Computed values

* Fr2 H5 Rb3 (space group C2/m, monoclinic): r2SCAN+rVV10 formation energy from the elements -0.24 eV/atom
* Fr2 Se2 (space group Immm, orthorhombic): r2SCAN+rVV10 formation energy from the elements -1.06 eV/atom